| compound | case | method | remark | initial-state gallium 1s core-electron binding energy minus its mean value in the film without defects [eV] | initial-state chemical shift of the Ga 1s XPS binding energy from the same atom's defect-free value [eV] |
|---|---|---|---|---|---|
| amorphous form of InGaZnO4 | Ga atom (bonded to 5 O; 3.36 Å from the defect) at interstitial H (charge -1; as H on metal; nearest metals In at 1.8 Å, In at 1.8 Å, Ga at 2.7 Å, Ga at 3.1 Å and In at 3.2 Å) | r²SCAN | not checked against measurements; a learned potential made the glass; usually not the lowest form at this charge; without the cell's charged background, about 0.2 eV higher per unit of positive charge; with the core hole its sign may differ | 0.15 | -0.01 |